Q: What does PET-MAD-S 1.6 (machine-learned potential) give for tetragonal BaPtSr (P4/nmm)?
A: The volume is 33.6 Å³ per atom.

Q: What does rigid-ion Morse (force field) give for Sr4Zr3O10 (I4/mmm) (-1% uniaxial strain along [110])?
A: The volume is 14.9 Å³ per atom.

Task: estimate the r²SCAN result for triclinic Au3CuIr4Ni2Pt6 (P1) (at 3 GPa).
Answer: volume 14.5 Å³ per atom

Task: estimate the LDA result for tetragonal AuIn2Ti3 (P4/mmm).
Answer: volume 17.3 Å³ per atom